We ran ωB97M(2)//PBE0-D3(BJ) on the gas-phase reaction Hf(OMe)4 + NH3 → Hf(NH2)(OMe)3 + MeOH (remark: not checked against measurements) and found that its ΔrH(298 K) is 73.3 kJ mol⁻¹. When NH3/IrO2(110), clean surface (associative (non-dissociative) adsorption at 0.83 nm⁻²) is calculated with RPBE (remark: the same calculation in r2SCAN+rVV10 missed its lab check; the thin slab distorts), the electronic adsorption energy ΔE_ads, exothermic negative is -1.83 eV. We ran ωB97M-V//r²SCAN+rVV10 on ZrCl4 adsorbed on F-terminated Si(100)-(2×1) with one F per dimer atom (coverage 0.85 per nm², reacted: split into ZrFCl3 (with F from the surface, on F) and Cl (on Si), 1 Zr-Cl bond opened) (remark: not checked against measurements; other products may be lower) and found that its reaction energy for chemisorption from the gas, with reaction at the surface (negative = exothermic) is -0.99 eV. When the reaction Si-N + NH3 → Si-NH2 + H-N of one molecule with one Si-N bond in hydrogenated amorphous silicon nitride (SiN:H) with 20% H (modelled as Si44N62H26) (at one 1.72 Å bond picked as typical, with the attacked Si bonded to 4 N, and the leaving N to 3 Si at angles of 123° and 147° to the bond) is calculated with PBE0-D3(BJ) on r²SCAN+rVV10 geometries (remark: not checked against measurements; the glass is a bond-switching model), the ΔE(free molecule + empty glass → pre-reaction complex) is -0.31 eV. When gaseous IrF(CO)3 (name: tricarbonylfluoroiridium) is calculated with PBE0-D3(BJ)//ωB97X-D3(BJ) (remark: not checked against measurements), the IP_vert is 9.25 eV, the adiabatic ionisation potential (AIP) is 9.12 eV, the EA_v is 1.34 eV, the adiabatic electron affinity (AEA) is 1.57 eV and the anion vertical electron detachment energy (VEDE) is 1.70 eV. When an O atom (bonded to 2 In and 1 Ga; 3.87 Å from the defect) at interstitial H (charge -1; as H on metal; nearest metals Ga at 1.6 Å, Ga at 2.6 Å, In at 2.7 Å, Zn at 2.9 Å and Ga at 3.0 Å) in amorphous form of InGaZnO4 is calculated with HSE06 on r²SCAN geometries (remark: such values missed their lab check; a learned potential made the glass; usually not the lowest form at this charge), the ¹⁷O NMR quadrupolar coupling parameter C_Q is 5.42 MHz. When tricarbonyl(2,3-dimethylbutadiene)ruthenium adsorbed on a full inhibitor layer of bis(dimethylamino)dimethylsilane (bound by SiMe2(NMe2)2 + H* → SiC4H12N* + C2H7N; 2.1 per nm²) on amorphous SiO2 surface with an OH density of 4.1 nm⁻² (A = 1.45 nm² per cell) is calculated with transition-state theory on optB88-vdW//r²SCAN+rVV10 (remark: not checked against measurements; one patch of a glass that a learned potential made; the slab has a lower form; with estimated vibrations), the Arrhenius E_des for intact molecular desorption at 250 °C is 0.91 eV, the log10 of the molecular desorption rate constant in s⁻¹ at 150 °C is 7.6, the log10 of the molecular desorption rate constant in s⁻¹ at 250 °C is 9.7 and the log10 of the molecular desorption rate constant in s⁻¹ at 350 °C is 11.1. We ran ωB97X-D3(BJ) on gaseous SnH3(OMe)⁻ (doublet, anion of: trihydrido(methoxo)tin) (remark: the ion is at best metastable) and found that its net atomic charge of tin in the Hirshfeld scheme is 0.01 e, its Hirshfeld charge of the least positive terminal H on the central Sn is -0.20 e, its highest Hirshfeld charge on a terminal H atom bonded to the central Sn is -0.15 e, its Hirshfeld charge on the methoxy ligand is -0.49 e, its Hirshfeld spin population on the Sn atom is 0.60 and its minimum Hirshfeld spin population on a terminal H atom bonded to the central Sn is 0.01.